| formula | case | theory | remark | energy of the +3/+2 transition level relative to the valence-band edge of In0.5Ga0.5As [eV] |
|---|---|---|---|---|
| As vacancy with 2 added H near the interface of Al2O3 on As-terminated In0.5Ga0.5As(001) | 1.1 Å into the In0.5Ga0.5As from interface 1, the upper As-terminated (001) face of In0.5Ga0.5As against Al2O3 | TASK | one site in one model; a metastable level in HSE06; the passivant doesn't stay bonded at the defect; its depth differs with its charge; the same calculation in HSE06 missed its lab check | 0.15 |